Sr2Ni4GeP3 [P-4m2] was studied in r²SCAN, where its imaginary part of the dielectric constant due to interband transitions at 3 eV equals 5.0 and its imaginary part of the dielectric constant due to interband transitions at 5 eV equals 8.8.

Within r²SCAN, AgAu5 [P4/mmm] is found to have an imaginary part of the dielectric constant due to interband transitions at 0.5 eV of 32, an imaginary part of the dielectric constant due to interband transitions at 0.75 eV of 6.8, an imaginary part of the dielectric constant due to interband transitions at 1 eV of 2.8, an imaginary part of the dielectric constant due to interband transitions at 1.25 eV of 1.4, an imaginary part of the dielectric constant due to interband transitions at 1.5 eV of 0.82 and an imaginary part of the dielectric constant due to interband transitions at 2 eV of 0.47.

Within r²SCAN, SrAgZn2 [Pmn2_1] is found to have an imaginary part of the dielectric constant due to interband transitions at 3 eV of 5.0 and an imaginary part of the dielectric constant due to interband transitions at 5 eV of 3.2.

Ca4Rh [Cmce] was studied in r²SCAN+rVV10, where its imaginary part of the dielectric constant due to interband transitions at 0.5 eV equals 81, its imaginary part of the dielectric constant due to interband transitions at 0.75 eV equals 43, its imaginary part of the dielectric constant due to interband transitions at 1 eV equals 24, its imaginary part of the dielectric constant due to interband transitions at 1.25 eV equals 15, its imaginary part of the dielectric constant due to interband transitions at 1.5 eV equals 9.2 and its imaginary part of the dielectric constant due to interband transitions at 2 eV equals 5.9.